{"formula": "Mo₂Ca₃O₇", "sg": "Cc", "xc": "the RPA on the spins' coupling (on r²SCAN+U's orbitals)", "lead of parallel spins by the RPA [meV per magnetic atom]": -73, "coupling across one anion by the RPA [meV]": -18.3}
{"formula": "Cr₂CoO₄ spinel", "case": "transition: Curie", "xc": "HSE06 fit to orders", "Curie-Weiss temperature by the fit to orders in HSE06 [K]": -288, "experimental value": "Curie-Weiss temperature -650 K (spinel)"}
{"formula": "HfCoGa2", "sg": "I4mm", "xc": "r²SCAN", "bulk modulus [GPa]": 155}
{"formula": "B2 HgCa (211) surface", "xc": "r²SCAN", "surface energy [J/m²]": 0.76}
{"formula": "V2SiO4", "sg": "Fd-3m", "xc": "derived from the RPA on the spins' coupling (on r²SCAN+U's orbitals)", "lead of the best antiparallel order over parallel spins by the RPA [meV per magnetic atom]": 315}
{"formula": "MnNiLiO₄", "sg": "Imma", "xc": "HSE06", "theoretical band gap [eV]": 2.15}
{"formula": "Cu₃AsSe₂S₂", "sg": "C2", "xc": "r²SCANh", "formation energy [eV per atom]": -0.27}
{"formula": "AuY₃ (301) surface", "sg": "Pnma", "xc": "r²SCAN", "work function [eV]": 3.21}